Pt4 cluster on Ru(0001), most stable structure located, not reacted with the substrate by RPBE (remark: the same calculation in r2SCAN+rVV10 missed its lab check; a larger cell may hold a lower, longer shape) => binding energy per atom against isolated adatoms (positive if bound) 0.17 eV, energy to detach one atom as an isolated adatom 0.08 eV, energy per atom relative to the bulk metal 0.02 eV, binding energy per atom against free atoms (positive if bound) 4.81 eV, energy to split into adsorbed clusters of 2 and 2 atoms 0.39 eV
a 6-atom Al cluster on TiN(111), with a full layer of O in the places of the next N, lowest form found, unreacted with the surface by r2SCAN+rVV10 (remark: this method missed its lab check; a larger cell may hold a lower, longer shape; an idealized termination) => binding energy per atom against isolated adatoms (positive if bound) -0.26 eV, energy to detach one atom as an isolated adatom -0.44 eV, energy per atom relative to the bulk metal 0.27 eV, binding energy per atom against free atoms (positive if bound) 3.47 eV, energy to split into adsorbed clusters of 4 and 2 atoms -0.63 eV, energy to split into adsorbed clusters of 3 and 3 atoms -0.04 eV
Pt_2 cluster on the bare (0001) surface of θ-TaN with Ta as the outermost layer, most stable structure located, not reacted with the substrate by RPBE (remark: the same calculation in r2SCAN+rVV10 missed its lab check) => binding energy per atom against isolated adatoms (positive if bound) -0.12 eV, energy to detach one atom as an isolated adatom -0.23 eV, energy per atom relative to the bulk metal -1.55 eV, binding energy per atom against free atoms (positive if bound) 6.38 eV
a 2-atom Ru cluster on bare bixbyite In2O3(111), lowest form found, including any reaction with the surface by HSE06+D3(BJ)//r2SCAN+rVV10 (remark: the same calculation in r2SCAN+rVV10 missed its lab check; it reacts with the surface, and a lower structure may well be missing; the program warned about an electronic state) => binding energy per atom against isolated adatoms (positive if bound) 0.12 eV, binding energy per atom against free atoms (positive if bound) 3.53 eV
Mo3 cluster on Pt(111), most stable structure located, not reacted with the substrate by RPBE (remark: the same calculation in r2SCAN+rVV10 missed its lab check) => binding energy per atom against isolated adatoms (positive if bound) 0.38 eV, energy to detach one atom as an isolated adatom 0.92 eV, energy per atom relative to the bulk metal 0.97 eV, binding energy per atom against free atoms (positive if bound) 4.68 eV
supported Mo_2 cluster on a graphene sheet, most stable structure located, not reacted with the substrate by GGA-PBEsol (remark: the same calculation in r2SCAN+rVV10 missed its lab check; the program warned about an electronic state) => binding energy per atom against isolated adatoms (positive if bound) 2.21 eV, energy to detach one atom as an isolated adatom 4.43 eV, energy per atom relative to the bulk metal 4.50 eV, binding energy per atom against free atoms (positive if bound) 2.62 eV
4-atom Ru cluster on β-Si3N4(10-10) with 4.5 NH2 and 4.5 NH per nm², most stable structure located, not reacted with the substrate by r2SCAN+rVV10 (remark: this method missed its lab check; may include a change of the surface itself; rests on an intact structure that is metastable against reacting with the surface) => binding energy per atom against isolated adatoms (positive if bound) 2.10 eV, energy to detach one atom as an isolated adatom 3.40 eV
Al(111)-supported Al2 cluster, most stable structure located, not reacted with the substrate by GGA-PBEsol (remark: the same calculation in r2SCAN+rVV10 missed its lab check) => binding energy per atom against isolated adatoms (positive if bound) 0.20 eV, energy to detach one atom as an isolated adatom 0.41 eV, energy per atom relative to the bulk metal 0.63 eV, binding energy per atom against free atoms (positive if bound) 3.18 eV